Computed values

Crystal, Symmetry, Functional, Result
CoCrN2, R3m, r2SCAN, V/N 10.3 Å³ per atom
IrAl2, Pnma, r2SCAN, ε1 at 633 nm 7.8; ε2 at 633 nm 10
monoclinic Ca4AuIn, #11, r2SCAN, nearest-neighbour bond length d(Ca–Au) 2.94 Å; nearest-neighbour bond length d(Ca–In) 3.14 Å
SrPdIn4, Cmcm, r2SCAN, DOS at EF 0.35 per eV per atom